Task: estimate the PET-MAD-S 1.6 (machine-learned potential) result for tetragonal ScPt2Cu (I4/mmm, no. 139).
Answer: bulk modulus K 150 GPa

Q: What does PBEsol give for PtRh (R-3m)?
A: The Debye temperature (elastic) is 368.1 K.